- hafnium indium boride Hf3InB in Pm-3m, No. 221: DFT-HSE06 Poisson's ratio (Voigt–Reuss–Hill average) 0.196, vL (polycrystal) 4.849 km/s, polycrystalline shear wave velocity 2.981 km/s, elastic Debye temperature θD 364.6 K
- Mo-Rh compound Mo3Rh in Pm-3n, No. 223: DFT-PBEsol Poisson's ratio (Voigt–Reuss–Hill average) 0.336, vL (polycrystal) 6.278 km/s, polycrystalline shear wave velocity 3.124 km/s, elastic Debye temperature θD 423.4 K
- tantalum cobalt silicide TaCoSi in F-43m, No. 216: DFT-PBEsol Poisson's ratio (Voigt–Reuss–Hill average) 0.268, vL (polycrystal) 6.096 km/s, polycrystalline shear wave velocity 3.433 km/s, elastic Debye temperature θD 466.2 K
- La-Ga-Sn compound La2GaSn in Amm2, No. 38: DFT-PBEsol Poisson's ratio (Voigt–Reuss–Hill average) 0.290, vL (polycrystal) 3.755 km/s, polycrystalline shear wave velocity 2.043 km/s, elastic Debye temperature θD 220.8 K
- hafnium gold sulfide HfAu3S4 in P-43m, No. 215: DFT-PBEsol Poisson's ratio (Voigt–Reuss–Hill average) 0.299, vL (polycrystal) 2.598 km/s, polycrystalline shear wave velocity 1.391 km/s, elastic Debye temperature θD 157.3 K
- FrCsAgGaCl6 in F-43m: DFT-PBEsol Poisson's ratio (Voigt–Reuss–Hill average) 0.337, vL (polycrystal) 3.281 km/s, polycrystalline shear wave velocity 1.627 km/s, elastic Debye temperature θD 182.9 K
- L12-ordered Cu3Ag: DFT-HSE06 Poisson's ratio (Voigt–Reuss–Hill average) 0.336, vL (polycrystal) 4.317 km/s, polycrystalline shear wave velocity 2.148 km/s, elastic Debye temperature θD 301.7 K
- titanium tin carbide Ti3SnC in Pm-3m, No. 221: DFT (LDA) Poisson's ratio (Voigt–Reuss–Hill average) 0.387, vL (polycrystal) 6.001 km/s, polycrystalline shear wave velocity 2.579 km/s, elastic Debye temperature θD 356.4 K